| crystal | space group | functional | computed smallest direct gap [eV] | expt. |
|---|---|---|---|---|
| In4GaP5 | P21 | HSE06 | 1.64 | Ga0.2In0.8P (alloy, F-43m): band gap = 1.54 eV (single crystal, 300 K, direct, absorption) |
| perovskite potassium vanadium trifluoride | Pm-3m | PBE | 1.63 | - |